DFT results

Task: estimate the r2SCAN meta-GGA result for Ir<sub>4</sub>MgB<sub>4</sub> [P4<sub>2</sub>/nmc].
Answer: states at the Fermi level per eV per atom of its element (Ir 5d) 0.43 and states at the Fermi level per eV per atom of its element (B 2p) 0.16

Task: estimate the r2SCAN meta-GGA result for Mg6CdIn [P-6m2].
Answer: states at the Fermi level per eV per atom of its element (Cd 4d) 0.007, states at the Fermi level per eV per atom of its element (In 5s) 0.092 and states at the Fermi level per eV per atom of its element (In 5p) 0.46

Task: estimate the r2SCAN meta-GGA result for Sn<sub>2</sub>RhLa [Cmcm].
Answer: states at the Fermi level per eV per atom of its element (La 5d) 0.56, states at the Fermi level per eV per atom of its element (La 4f) 0.085, states at the Fermi level per eV per atom of its element (Rh 4d) 0.42, states at the Fermi level per eV per atom of its element (Sn 5s) 0.038 and states at the Fermi level per eV per atom of its element (Sn 5p) 0.28

Task: estimate the r2SCAN meta-GGA result for ZnNi<sub>6</sub>W [P4/mmm].
Answer: states at the Fermi level per eV per atom of its element (W 5d) 0.28, states at the Fermi level per eV per atom of its element (Ni 3d) 0.10 and states at the Fermi level per eV per atom of its element (Zn 3d) 0.001

Q: What does r2SCAN meta-GGA give for Ni<sub>4</sub>HoAs<sub>2</sub> [P4<sub>2</sub>/mnm]?
A: The states at the Fermi level per eV per atom of its element (Ho 5d) is 0.49, the states at the Fermi level per eV per atom of its element (Ni 3d) is 0.86, the states at the Fermi level per eV per atom of its element (As 4s) is 0.021 and the states at the Fermi level per eV per atom of its element (As 4p) is 0.36.

Q: What does r2SCAN meta-GGA give for Zr<sub>5</sub>Sc<sub>7</sub> [Cm]?
A: The states at the Fermi level per eV per atom of its element (Sc 3d) is 0.95 and the states at the Fermi level per eV per atom of its element (Zr 4d) is 0.97.

Q: What does r2SCAN meta-GGA give for Ag<sub>4</sub>Sc [I4/mmm]?
A: The states at the Fermi level per eV per atom of its element (Sc 3d) is 0.66 and the states at the Fermi level per eV per atom of its element (Ag 4d) is 0.030.

Q: What does r2SCAN meta-GGA give for ScPtSi2 [Cmcm]?
A: The states at the Fermi level per eV per atom of its element (Sc 3d) is 0.71, the states at the Fermi level per eV per atom of its element (Pt 5d) is 0.16 and the states at the Fermi level per eV per atom of its element (Si 3p) is 0.16.

Task: estimate the r2SCAN meta-GGA result for Ca2RuSn3 [P63/mmc].
Answer: states at the Fermi level per eV per atom of its element (Ca 3d) 0.085, states at the Fermi level per eV per atom of its element (Ru 4d) 0.30, states at the Fermi level per eV per atom of its element (Sn 5s) 0.042 and states at the Fermi level per eV per atom of its element (Sn 5p) 0.071

Task: estimate the r²SCAN+rVV10 result for PtCs<sub>5</sub>Sb<sub>2</sub> [R-3m].
Answer: states at the Fermi level per eV per atom of its element (Pt 5d) 1.16, states at the Fermi level per eV per atom of its element (Sb 5s) 0.004 and states at the Fermi level per eV per atom of its element (Sb 5p) 1.25

Q: What does r²SCAN+rVV10 give for PtIr<sub>3</sub>La<sub>8</sub>Te<sub>4</sub> [R-3m]?
A: The states at the Fermi level per eV per atom of its element (La 5d) is 0.99, the states at the Fermi level per eV per atom of its element (La 4f) is 0.097, the states at the Fermi level per eV per atom of its element (Ir 5d) is 0.11, the states at the Fermi level per eV per atom of its element (Pt 5d) is 0.058, the states at the Fermi level per eV per atom of its element (Te 5s) is 0.016 and the states at the Fermi level per eV per atom of its element (Te 5p) is 0.23.

Q: What does r2SCAN meta-GGA give for GaRh<sub>4</sub>Ca<sub>2</sub>Ge<sub>3</sub> [P-4m2]?
A: The states at the Fermi level per eV per atom of its element (Ca 3d) is 0.30, the states at the Fermi level per eV per atom of its element (Rh 4d) is 0.43, the states at the Fermi level per eV per atom of its element (Ga 4s) is 0.065, the states at the Fermi level per eV per atom of its element (Ga 4p) is 0.42, the states at the Fermi level per eV per atom of its element (Ge 4s) is 0.049 and the states at the Fermi level per eV per atom of its element (Ge 4p) is 0.36.

Task: estimate the r2SCAN meta-GGA result for Ir<sub>4</sub>Sc<sub>7</sub>Y<sub>3</sub> [C2/m].
Answer: states at the Fermi level per eV per atom of its element (Y 4d) 1.35, states at the Fermi level per eV per atom of its element (Sc 3d) 1.15 and states at the Fermi level per eV per atom of its element (Ir 5d) 0.20

Q: What does r2SCAN meta-GGA give for V3SnC [Cmcm]?
A: The states at the Fermi level per eV per atom of its element (V 3d) is 0.58, the states at the Fermi level per eV per atom of its element (Sn 5s) is 0.008, the states at the Fermi level per eV per atom of its element (Sn 5p) is 0.079 and the states at the Fermi level per eV per atom of its element (C 2p) is 0.035.

Q: What does r2SCAN meta-GGA give for InNi<sub>2</sub>La<sub>2</sub> [P4/mbm]?
A: The states at the Fermi level per eV per atom of its element (La 5d) is 0.64, the states at the Fermi level per eV per atom of its element (La 4f) is 0.097, the states at the Fermi level per eV per atom of its element (Ni 3d) is 0.39, the states at the Fermi level per eV per atom of its element (In 5s) is 0.044 and the states at the Fermi level per eV per atom of its element (In 5p) is 0.64.

Task: estimate the r2SCAN meta-GGA result for Ga<sub>2</sub>ZnRhCa [I-4m2].
Answer: states at the Fermi level per eV per atom of its element (Ca 3d) 0.40, states at the Fermi level per eV per atom of its element (Rh 4d) 0.73, states at the Fermi level per eV per atom of its element (Zn 3d) 0.019, states at the Fermi level per eV per atom of its element (Ga 4s) 0.051 and states at the Fermi level per eV per atom of its element (Ga 4p) 0.50

Task: estimate the r²SCAN+rVV10 result for YLa<sub>2</sub>Se<sub>4</sub> [Cmcm].
Answer: states at the Fermi level per eV per atom of its element (La 5d) 0.79, states at the Fermi level per eV per atom of its element (La 4f) 0.13, states at the Fermi level per eV per atom of its element (Y 4d) 0.63 and states at the Fermi level per eV per atom of its element (Se 4p) 0.050

Q: What does r2SCAN meta-GGA give for Nb<sub>3</sub>Cu<sub>2</sub>Se<sub>6</sub> [Cmc2<sub>1</sub>]?
A: The states at the Fermi level per eV per atom of its element (Cu 3d) is 0.13, the states at the Fermi level per eV per atom of its element (Nb 4d) is 0.83 and the states at the Fermi level per eV per atom of its element (Se 4p) is 0.11.

Q: What does r2SCAN meta-GGA give for CaAu4Al4 [P42/nmc]?
A: The states at the Fermi level per eV per atom of its element (Ca 3d) is 0.39, the states at the Fermi level per eV per atom of its element (Au 5d) is 0.069 and the states at the Fermi level per eV per atom of its element (Al 3p) is 0.37.

Task: estimate the r2SCAN meta-GGA result for InPdMg [Pnma].
Answer: states at the Fermi level per eV per atom of its element (Pd 4d) 0.15, states at the Fermi level per eV per atom of its element (In 5s) 0.083 and states at the Fermi level per eV per atom of its element (In 5p) 0.51

Q: What does r2SCAN meta-GGA give for InAgPdZr [F-43m]?
A: The states at the Fermi level per eV per atom of its element (Zr 4d) is 0.85, the states at the Fermi level per eV per atom of its element (Pd 4d) is 0.17, the states at the Fermi level per eV per atom of its element (Ag 4d) is 0.077, the states at the Fermi level per eV per atom of its element (In 5s) is 0.014 and the states at the Fermi level per eV per atom of its element (In 5p) is 0.26.

Q: What does r²SCAN+rVV10 give for Ni2MnTe3 [P21/m]?
A: The states at the Fermi level per eV per atom of its element (Ni 3d) is 0.86, the states at the Fermi level per eV per atom of its element (Mn 3d) is 0.35, the states at the Fermi level per eV per atom of its element (Te 5s) is 0.012 and the states at the Fermi level per eV per atom of its element (Te 5p) is 0.48.

Q: What does r2SCAN meta-GGA give for SnIrP [P2<sub>1</sub>/c]?
A: The states at the Fermi level per eV per atom of its element (Ir 5d) is 0.25, the states at the Fermi level per eV per atom of its element (Sn 5s) is 0.023, the states at the Fermi level per eV per atom of its element (Sn 5p) is 0.28 and the states at the Fermi level per eV per atom of its element (P 3p) is 0.25.

Q: What does r2SCAN meta-GGA give for La2RhZn [P2/m]?
A: The states at the Fermi level per eV per atom of its element (La 5d) is 0.82, the states at the Fermi level per eV per atom of its element (La 4f) is 0.086, the states at the Fermi level per eV per atom of its element (Rh 4d) is 0.20 and the states at the Fermi level per eV per atom of its element (Zn 3d) is 0.014.

Q: What does r2SCAN meta-GGA give for MgZrTi2N [P4/mmm]?
A: The states at the Fermi level per eV per atom of its element (Zr 4d) is 0.95, the states at the Fermi level per eV per atom of its element (Ti 3d) is 0.96 and the states at the Fermi level per eV per atom of its element (N 2p) is 0.059.

Task: estimate the r2SCAN meta-GGA result for Fe<sub>4</sub>MnB<sub>2</sub>P [I4/mcm].
Answer: states at the Fermi level per eV per atom of its element (Mn 3d) 0.48, states at the Fermi level per eV per atom of its element (Fe 3d) 0.82, states at the Fermi level per eV per atom of its element (B 2p) 0.20 and states at the Fermi level per eV per atom of its element (P 3p) 0.16

Task: estimate the r2SCAN meta-GGA result for SnRhY<sub>4</sub>Ge<sub>4</sub> [C2/m].
Answer: states at the Fermi level per eV per atom of its element (Y 4d) 0.47, states at the Fermi level per eV per atom of its element (Rh 4d) 0.44, states at the Fermi level per eV per atom of its element (Sn 5s) 0.14, states at the Fermi level per eV per atom of its element (Sn 5p) 0.25, states at the Fermi level per eV per atom of its element (Ge 4s) 0.031 and states at the Fermi level per eV per atom of its element (Ge 4p) 0.19

Q: What does r2SCAN meta-GGA give for Ga<sub>4</sub>Ir<sub>3</sub>Co [I4/mmm]?
A: The states at the Fermi level per eV per atom of its element (Co 3d) is 0.29, the states at the Fermi level per eV per atom of its element (Ir 5d) is 0.31, the states at the Fermi level per eV per atom of its element (Ga 4s) is 0.042 and the states at the Fermi level per eV per atom of its element (Ga 4p) is 0.11.

Q: What does r2SCAN meta-GGA give for Yb2S3 [Pnma]?
A: The states at the Fermi level per eV per atom of its element (Yb 5d) is 0.058, the states at the Fermi level per eV per atom of its element (Yb 4f) is 1.47 and the states at the Fermi level per eV per atom of its element (S 3p) is 0.30.

Task: estimate the r2SCAN meta-GGA result for GaInCa [P-6m2].
Answer: states at the Fermi level per eV per atom of its element (Ca 3d) 0.11, states at the Fermi level per eV per atom of its element (In 5s) 0.016, states at the Fermi level per eV per atom of its element (In 5p) 0.063, states at the Fermi level per eV per atom of its element (Ga 4s) 0.018 and states at the Fermi level per eV per atom of its element (Ga 4p) 0.069

Task: estimate the r2SCAN meta-GGA result for Mg5Pt2AgIn2 [P4/mbm].
Answer: states at the Fermi level per eV per atom of its element (Pt 5d) 0.21, states at the Fermi level per eV per atom of its element (Ag 4d) 0.026, states at the Fermi level per eV per atom of its element (In 5s) 0.12 and states at the Fermi level per eV per atom of its element (In 5p) 0.55

Q: What does r2SCAN meta-GGA give for MgCuZn11 [C2/m]?
A: The states at the Fermi level per eV per atom of its element (Cu 3d) is 0.095 and the states at the Fermi level per eV per atom of its element (Zn 3d) is 0.009.